DFT results

ordered Na0.6Li0.4Br0.6Cl0.4 [I4/mmm] by r2SCAN+rVV10 → density of states effective mass for electrons 0.39 m0, effective conduction band density of states (300 K) 6e+18 cm⁻³, splitting between the lowest and second-lowest conduction bands 0.75 eV, hole effective mass 2.8 m0, valence-band density-of-states effective mass 8.7 m0, hole effective density of states (Nv) at 300 K 6.5e+20 cm⁻³
La6 Ru2 Sn1 [C2/m] by r2SCAN → resistivity–mean free path product along the worst axis 29.7 ×10⁻¹⁶ Ω m²
TaNb3N [P2/m] by r2SCAN → interband part of Im ε(ω) at a photon energy of 3 eV 17, interband part of Im ε(ω) at a photon energy of 5 eV 12
As2 Mn1 Sc3 Zr3 [P-62m] by r2SCAN → electronic DOS at the Fermi energy 0.62 per eV per atom